crystal; space group; system; functional; remark; result
a-HfO2 on a-InGa3Zn2O8; -; "O atom (bonded to 1 Ga at 1.90 Å and 2 Hf at 2.01 to 2.05 Å; 0.7 Å into the amorphous HfO2 from the interface) in a stack"; HSE06 ΔSCF; "atoms' shifts narrowly missed their lab check; one small model of the interface"; oxygen 1s binding energy minus its average over the interior of the amorphous HfO2 layer 0.96 eV
dissociation of adsorbed CuCl into Cu and Cl on the Al-terminated (001) surface of θ-CuAl2 at a C2H5 precoverage of 6.2 nm⁻²; -; supercell area of 1.46 nm²; RPBE//rev-vdW-DF2; "the surface itself rearranges; the layer rearranges into a lower form than its reference; an adsorbed atom has sunk below the surface; the layer has a lower arrangement that the search missed"; reverse barrier height, Eb,rev, from products at infinite separation on the surface 1.19 eV
a-Si3N4 with NH2 and NH surface densities of 4.3 and 4.3 nm⁻²; -; band of the antisymmetric N-H stretch of weakly hydrogen-bonded NH2 bonded to Si (one mode per cell) at the reacting site after the step N-H* + HfCl4 → N-HfCl3* + HCl, 1.2 nm² surface cell; GGA-PBEsol; "not checked against measurements; one small patch, and a learned potential made the glass; the product may have lower forms; rough, from few k-points"; sum of the two in-plane components of the infrared intensity per cell 110 km/mol
monoclinic ZrO2; P21/c; C on O's site next to F on O's site, charge 0, spin 1/2, on the O site with 4 Zr at a mean 2.21 Å and the O site with 3 Zr at a mean 2.09 Å, about C1 symmetry, nucleus: Zr with 6 O at 2.08 to 2.26 Å and 1 C at 2.27 Å, 2.27 Å from the atom with the most spin; PBEsol on HSE06 geometries; "this charge is never the stable one; the isotropic part is numerically unsure by about 3 MHz; the isotropic part lacks core polarization"; ⁹¹Zr Fermi contact term A_iso -32.2 MHz
the aqueous cleavage of the Si-C bond of SiF3-CH2Si(OH)3 (a cluster model of SiC or SiCO) by water; -; 3 further explicit waters, in pure water, associative path; LC-ωPBE-D3(BJ)/SMD//B3LYP-D4; "this method missed its lab check; no saddle was found, so a constrained structure stands in for it"; G(TS1) − G(separated reactants) for Si–O formation at 25 °C 23.8 kJ/mol
zinc-blende SiGe; F-43m; Ag on Si's site, an ordered alloy, charge +1, spin 1, about Cs symmetry, nucleus: Si with 4 Ge at 2.38 to 2.40 Å, 6.21 Å from the atom with the most spin, mean of 2 alike; PBEsol on HSE06 geometries; -; spin density integrated over the atom's Voronoi cell 0.036 electrons
hydroxyl-covered (0001) face of alpha-Al2O3 with 15.3 bridged OH groups/nm²; -; "band of the O-H stretch of weakly hydrogen-bonded OH bonded to two Al (the higher in wavenumber of 2 such; one mode per cell) at the reacting site before the step O-SiMe3* + Al2Me6 → O-Al2Me5* + SiMe4 (earlier: SiMe3(NMe2) binds at O-H and loses NMe2 as HNMe2), 1.4 nm² surface cell"; GGA-PBEsol; "not checked against measurements; rough, from few k-points"; sum of the two in-plane components of the infrared intensity per cell 19 km/mol
amorphous 10:1:1 indium-gallium-zinc oxide; -; random atom, non-defective; HSE06 ΔSCF on r²SCAN geometries; "not checked against measurements; a learned potential made the glass"; "avg. ΔBE(Ga 2p) (14 sites, vs. mean Ga BE of the defect-free film) 0.02 eV; Ga 2p binding energy minus its mean over Ga atoms in the defect-free film, lowest of 14 sites -0.34 eV; Ga 2p BE shift vs. the defect-free film's Ga mean (highest of 14 sites) 0.46 eV; 1σ scatter in ΔEB(Ga 2p) over 14 sites 0.20 eV; Ga 2p core-level shift (CLS) averaged over the 9 sites with 4 O as bonded neighbours and referenced to the mean Ga binding energy in the defect-free film 0.03 eV; Ga 2p core-level shift (CLS) averaged over the 5 sites with 5 O as bonded neighbours and referenced to the mean Ga binding energy in the defect-free film 0.00 eV"
gas-phase ligand exchange Ir(acac)3 + BH3 → IrH(acac)2 + BH2OC(CH3)(CHC(CH3)(O)); -; acac: acetylacetonate; ωB97X-D3(BJ); -; "Ir–O bond distance (reacting bond, first reactant) 2.01 Å; BO_Mayer(Ir–O) of the reacting bond in reactant 1 1.12; Hirshfeld charge q_Ir in reactant 1 0.36 e; length of the boron–hydrogen bond that reacts in the second reactant 1.20 Å; MBO(B–H) for the reacting bond in the second reactant 0.98; Hirshfeld charge on B in the second reactant 0.18 e"
gas-phase dissociative electron attachment e⁻ + LaH(NMe2)2 → La(NMe2)2⁻ + H; -; -; CCSD(T)//ωB97X-D3(BJ); not checked against measurements; 0 K thermochemical threshold energy 2.10 eV
aqueous silicon oxynitride etch step in which water breaks the Si-O bond of the model cluster Si(OH)3-OSi(NH2)3 with the help of H3PO4; -; associative pathway, 3 additional explicit waters, etchant concentration 1 mol/L; PBE0-D3(BJ)/SMD//B3LYP-D4; this method missed its lab check; "relative Gibbs energy of the pre-reactive complex (25 °C, separated reactants as zero) -29.6 kJ/mol; Gibbs free energy of the first transition state (Si-O bond formation and 2 H transfers) relative to the separated reactants at 25 °C 33.9 kJ/mol; ΔG of the first intermediate (adduct) vs. separated reactants at 25 °C 30.8 kJ/mol; relative Gibbs energy of the adduct INT2 (25 °C, separated reactants as zero) 61.7 kJ/mol; product-complex free energy at 25 °C, referenced to the free reactants -19.8 kJ/mol"
a-InGaO (In:Ga = 1:1); -; O atom (bonded to 1 In and 2 Ga at 1.87 to 2.06 Å), melt-quench model no. 6, without defects; HSE06 on r²SCAN geometries; "such values missed their lab check; a learned potential made the glass"; ¹⁷O NMR quadrupolar coupling parameter C_Q 4.02 MHz
amorphous 2:1:1 indium-gallium-zinc oxide; -; "O atom (neighbours Ga at 1.83 Å (which has 4 O), Zn at 1.94 Å (4 O), In at 2.11 Å (5 O); 3.02 Å from the defect) at an O vacancy (charge +2; the missing O was bonded to 1 In, 2 Ga and 1 Zn; nearest metals Ga at 2.1 Å, Ga at 2.3 Å, In at 2.7 Å, Ga at 3.0 Å and Zn at 3.0 Å)"; LAK with a full core hole on r²SCAN geometries; "such values missed their lab check; a learned potential made the glass; includes a lasting rearrangement of the glass"; "ΔE_onset (O K-edge XAS, relative to the same atom without the defect) -0.09 eV; defect-induced shift of the same atom's O K-edge absorption centroid -0.01 eV"
amorphous 2:3:1 indium-gallium-zinc oxide; -; "O atom (bonded to 2 In and 1 Ga; 3.28 Å from the defect) at an O vacancy (charge 0; the missing O was bonded to 2 In and 2 Ga; nearest metals Ga at 1.7 Å, In at 1.9 Å, Ga at 2.6 Å, In at 2.7 Å and Ga at 3.6 Å)"; r²SCAN; "such values missed their lab check; a learned potential made the glass"; "¹⁷O NMR quadrupolar coupling parameter C_Q 5.36 MHz; asymmetry parameter of the nuclear quadrupole interaction 0.19"
Hf(NEtMe)4 adsorbed on bare TiN(111), ending in Ti; -; non-dissociative adsorption, θ = 0.68 nm⁻²; r²SCAN+rVV10; "the slab's magnetism is unchecked; the slab's magnetism is probably much exaggerated; at best metastable, as a reacted form is lower in r2SCAN+rVV10"; "Bader charge on the adsorbate (net, positive for electron loss) -1.38 e; change in work function on adsorption (ΔΦ) -1.52 eV; absolute value of the Hirshfeld magnetic moment on the adsorbate 0.90 μ_B"
AlN (wurtzite), Be content 8.33% and Ti content 8.33% of cation sites; -; stress-free, single Al40Be4Ti4N48 special quasirandom structure, collective polarization reversal through the hexagonal-BN-like intermediate; DFT-LDA; "the same calculation in r2SCAN+rVV10 missed its lab check; real films switch at far lower fields"; "intrinsic coercive field from the maximum slope of the switching path, forward 17.9 MV/cm; intrinsic coercive field from the maximum slope of the switching path, backward 17.7 MV/cm"